First-principles data

Compound  System  Method  Remark  (0/-) charge transition level above the VBM [eV]  Pressure derivative of the (0/-1) level position above the valence-band maximum [meV/GPa]  Pressure dependence of the (0/-1) level depth below E_C, d(E_C − E_T)/dP [meV/GPa]
ferroelectric orthorhombic HfO2  fluorine atom occupying an oxygen lattice site next to an oxygen vacancy, most stable geometry for each charge state  HSE  not checked against measurements  5.29  11  -3